Computed values

At the r2SCAN with semicore states level, an O atom (bonded to 2 In and 1 Ga at 1.86 to 2.14 Å) in low-density non-crystalline InGaZnO₄ (mass density 4.75 g/cm³) (defect-free, melt-quenched sample 8) (remark: such values missed their lab check; a learned potential made the glass) shows a ¹⁷O quadrupolar coupling constant C_Q of 4.75 MHz.